First-principles data

Crystal	Symmetry	Case	Functional	Result	measured
CsAsTe2(011) surface	P21/c, #14	-	r2SCAN+rVV10	surface energy 0.20 J/m2	-
rock salt SrO	Fm-3m, #225	-	PBEsol, with HSE06's band energies	acoustic phonons' share of the holes' resistance, to the nearest 5% 10 %; momentum relaxation time of holes 7 fs; hole mobility from full matrix elements, along the best axis 8 cm²/(V s); size of the Seebeck coefficient with 10¹⁸ holes per cm³, by that model 610 μV/K; holes' density-of-states mass on HSE06's bands 3.15 mₑ; weighted hole mobility, the mobility times the density-of-states mass to the power 3/2 44 cm²/(V s)	-
ScTl	P4/mmm, #123	-	DFT (r2SCAN)	calculated band gap 0.00 eV	-
OsAs12O20	I23, #197	-	DFT (r2SCAN)	electrons' distance to the next band at their edge 0.36 eV; holes' least distance to the next band, among the states near their edge 0.00 eV; hole mass in the lightest direction 4.80 mₑ; hole mass in the heaviest direction 4.80 mₑ; distance from the holes' edge to the other spin's 0.00 eV; holes' distance to the next band at their edge 0.00 eV	-
Cs3O(11-22) surface	P63/mcm, #193	-	r2SCAN+rVV10	surface energy 0.15 J/m2	-
Cs3Mo2O7Br	P63/mmc	-	DFT (r2SCAN)	shear modulus 11 GPa; Young's modulus 29 GPa	-
InNb3O9	P21, #4	-	hybrid DFT (HSE06)	lattice thermal conductivity in its best direction at 300 K by the Boltzmann equation in HSE06 1.78 W/(m K)	-
GaSbO4	Cmmm, #65	temperature: 300, grain: 20, mass of: Ga, mass: 52.0	Boltzmann equation in r2SCAN+U, with Ga's mass set to 52	mean lattice thermal conductivity at 300 K by the Boltzmann equation in r2SCAN+U, with one element's mass changed 34.49 W/(m K); lattice thermal conductivity in its best direction at 300 K by the Boltzmann equation in r2SCAN+U, with one element's mass changed 47.83 W/(m K); lattice thermal conductivity in its worst direction at 300 K by the Boltzmann equation in r2SCAN+U, with one element's mass changed 18.89 W/(m K); ratio of the best direction's lattice thermal conductivity to the worst's at 300 K by the Boltzmann equation in r2SCAN+U, with one element's mass changed 2.53; mean lattice thermal conductivity with one isotope of each element at 300 K by the Boltzmann equation in r2SCAN+U, with one element's mass changed 34.88 W/(m K); mean width of the phonons, as a share of their frequency, at 300 K by the Boltzmann equation in r2SCAN+U, with one element's mass changed 0.93 %	-
SbO(AsO4)	P212121, #19	-	hybrid DFT (HSE06)	static permittivity 7.1	-
Ba2ErV3O11	P21/c, #14	-	Meep, on r2SCAN+U with the gap of HSE06	wire-grid extinction ratio at 365 nm 0.0 dB; wire-grid transmittance at 365 nm 96 %	-
MgNb4O10	P1, #1	-	hybrid DFT (HSE06)	calculated least direct gap 1.32 eV	-
La2Zr2O7	Fd-3m	temperature: 300	DFT (r2SCAN)	lattice thermal conductivity in its best direction at 300 K by the Boltzmann equation in r2SCAN 2.32 W/(m K); mean lattice thermal conductivity with one isotope of each element at 300 K by the Boltzmann equation in r2SCAN 2.33 W/(m K); share of the heat-carrying phonons' scattering that is by four-phonon collisions at 300 K by the Boltzmann equation in r2SCAN 14.6 %; free path beyond which half of the heat is carried at 300 K by the Boltzmann equation in r2SCAN 16.5 nm; lattice thermal conductivity along a at 300 K by the Boltzmann equation in r2SCAN 2.32 W/(m K); lattice thermal conductivity along b at 300 K by the Boltzmann equation in r2SCAN 2.32 W/(m K)	thermal conductivity = 1.56 W/(m K) (pyrochlore)